Simulation summary

crystal; system; theory; remark; reaction energy of the ligand's uptake [eV]
fluorinated anatase TiO₂(101) surface bearing 10.3 F per nm²; reaction Ti(acac)2* + F* + Hacac(g) → Ti(acac)3* + HF(g) at a top Ti atom (originally bonded to 4 O and 2 F), 1.16 nm² cell; ωB97M-V//r2SCAN+rVV10; "not checked against measurements; a state may be metastable; crowded by its periodic images"; 0.64
fluorinated m-HfO₂(1̄11) with 18.3 F/nm²; reaction Hf* + F* + HI(g) → HfI* + HF(g) at a top Hf atom (originally bonded to already come out onto the surface, 6.3 Å from its site, and has 6 F), in a rebuilt form of the surface, 1.31 nm² cell; r2SCAN+rVV10; "not checked against measurements; the surface has many rebuilt forms, and lower ones may exist; the surface is metastable, as it has a lower form"; 0.36
amorphous AlF₃; reaction AlCl2* + F* + HCl(g) → AlCl3* + HF(g) at a top Al atom (originally bonded to 5 F), 1.39 nm² cell; RPBE//r2SCAN+rVV10; "not checked against measurements; a state may be metastable; one site of one small amorphous model"; 0.98
amorphous HfF₄; reaction Hf(C2H5)2* + F* + C2H6(g) → Hf(C2H5)3* + HF(g) at a top Hf atom (originally bonded to 6 F), 1.39 nm² cell; RPBE//r2SCAN+rVV10; "not checked against measurements; one site of one small amorphous model"; 3.52
sixfold-coordinated site on ScF₃(100); reaction Sc(CH3)2* + F* + Al(CH3)3(g) → Sc(CH3)3* + AlF(CH3)2(g) at a top Sc atom (originally bonded to 6 F), 1.62 nm² cell; rev-vdW-DF2//r2SCAN+rVV10; not checked against measurements; 0.91
(110) facet of ZnF₂; reaction Zn(OCH3)* + F* + Si(CH3)3(OCH3)(g) → Zn(OCH3)2* + SiF(CH3)3(g) at a top Zn atom (originally bonded to 5 F), 1.65 nm² cell; r2SCAN+rVV10; not checked against measurements; -0.39
InF3(01-12); reaction In* + F* + H(Me2amd)(g) → In(Me2amd)* + HF(g) (Me2amd = N,N'-dimethylacetamidinate) at a top In atom (originally bonded to 6 F), 1.17 nm² cell; rev-vdW-DF2//r2SCAN+rVV10; not checked against measurements; -0.74
fluorinated m-ZrO₂(1̄11) with 18.0 F/nm²; reaction Zr(CH3)* + F* + CH4(g) → Zr(CH3)2* + HF(g) at a top Zr atom (originally bonded to already come out onto the surface, 6.4 Å from its site, and has 6 F), in a rebuilt form of the surface, 1.33 nm² cell; rev-vdW-DF2//r2SCAN+rVV10; "not checked against measurements; includes a rearrangement of the surface; the surface has many rebuilt forms, and lower ones may exist; the surface is metastable, as it has a lower form"; 2.45
amorphous AlOF; reaction Al* + F* + H(Me2amd)(g) → Al(Me2amd)* + HF(g) (Me2amd = N,N'-dimethylacetamidinate) at a top Al atom (originally bonded to 4 F and 2 O), in a rebuilt form of the surface, 1.39 nm² cell; ωB97M-V//r2SCAN+rVV10; "not checked against measurements; one site of one small amorphous model"; -0.51
(101̄4) facet of NiCl₂; reaction Ni(acac)* + Cl* + Hacac(g) → Ni(acac)2* + HCl(g) at a top Ni atom (originally bonded to 5 Cl), 1.44 nm² cell; r2SCAN+rVV10; not checked against measurements; 0.19
non-crystalline SiO₂ with 4.1 F atoms per square nanometre; reaction Si* + F* + HBr(g) → SiBr* + HF(g) at a top Si atom (originally bonded to 3 O and 1 F), 1.45 nm² cell; RPBE//r2SCAN+rVV10; "not checked against measurements; one patch of a glass that a learned potential made"; 0.60
F-terminated wurtzite ZnO(101̄0) with 11.9 F/nm²; reaction Zn(SCH3)* + F* + CH3SH(g) → Zn(SCH3)2* + HF(g) at a top Zn atom (originally bonded to 4 F and 1 O), 1.34 nm² cell; r2SCAN+rVV10; "not checked against measurements; the surface is metastable, as it has a lower form"; -0.20